Computed values

Formula; System; Method; Remark; Log10 of an upper bound on the high-pressure rate constant in s⁻¹ (200 °C); Log10 of an upper bound on the high-pressure rate constant in s⁻¹ (300 °C); Log10 of an upper bound on the high-pressure rate constant in s⁻¹ (400 °C)
gas-phase reaction Cr(CO)4 → Cr(CO)3 + CO; -; a collision-limit estimate on ωB97M(2)//PBE0-D3(BJ); "not checked against measurements; far from the other functionals; a ground state's spin is unsure"; -8.3; -3.4; 0.1
gas-phase reaction TiCpCl3 → TiCl3 + Cp; -; a collision-limit estimate on ωB97M-V//PBE0-D3(BJ); "not checked against measurements; unsure, as CCSD(T) disagrees"; -10.8; -5.3; -1.5
gas-phase reaction Nb(tBu)Cl4 → NbCl4 + tBu; -; a collision-limit estimate on ωB97M-V//PBE0-D3(BJ); not checked against measurements; 8.1; 10.1; 11.5
gas-phase reaction AlCl2(NiPr2) → AlCl2 + NiPr2; -; a collision-limit estimate on ωB97M-V//PBE0-D3(BJ); not checked against measurements; -22.7; -15.2; -10.0
the gas-phase reaction AlCpCl2 → AlCpCl + Cl; -; a collision-limit estimate on ωB97M(2)//PBE0-D3(BJ); not checked against measurements; -35.1; -26.0; -19.7
gas-phase reaction Zn(SiH3)Cl → Zn(SiH3) + Cl; -; a collision-limit estimate on CCSD(T)//PBE0-D3(BJ); not checked against measurements; -32.9; -24.2; -18.0
gas-phase reaction Ni(thd)2 → Ni(thd) + thd; thd: 2,2,6,6-tetramethyl-3,5-heptanedionato; a collision-limit estimate on PBE0-D3(BJ); "not checked against measurements; a ground state's spin is unsure"; -19.1; -11.8; -6.6
gas-phase reaction PCl2(OiPr) → PCl2 + OiPr; -; a collision-limit estimate on CCSD(T)//PBE0-D3(BJ); not checked against measurements; -21.7; -14.4; -9.3
the gas-phase reaction Si(NMe2)3(Me-amd) → Si(NMe2)3 + Me-amd; Me-amd: N,N'-dimethylacetamidinato; a collision-limit estimate on r2SCAN-D4//PBE0-D3(BJ); not checked against measurements; -19.3; -12.1; -7.1
gas-phase reaction Si(NCO)(OMe)3 → Si(OMe)3 + NCO; -; a collision-limit estimate on PBE0-D3(BJ); not checked against measurements; -39.4; -29.3; -22.2
gas-phase reaction NbPhCl4 → NbCl4 + Ph; -; a collision-limit estimate on ωB97M-V//PBE0-D3(BJ); not checked against measurements; -2.1; 1.6; 4.3
gas-phase reaction AsH2(OtBu) → AsH2 + OtBu; -; a collision-limit estimate on ωB97M-V//PBE0-D3(BJ); not checked against measurements; -11.3; -6.1; -2.4
the gas-phase reaction Pd(PF3)2 → Pd(PF3) + PF3; -; a collision-limit estimate on CCSD(T)//PBE0-D3(BJ); not checked against measurements; 3.8; 6.2; 7.9
gas-phase reaction Bi(NEtMe)3 → Bi(NEtMe)2 + NEtMe; -; a collision-limit estimate on ωB97M(2)//PBE0-D3(BJ); not checked against measurements; -1.1; 2.7; 5.3
gas-phase reaction ZrCl3(NMe2) → ZrCl2(NMe2) + Cl; -; a collision-limit estimate on ωB97M-V//PBE0-D3(BJ); not checked against measurements; -37.1; -27.7; -21.1
gas-phase reaction BiH2(OEt) → BiH2 + OEt; -; a collision-limit estimate on CCSD(T)//PBE0-D3(BJ); not checked against measurements; -7.1; -2.6; 0.6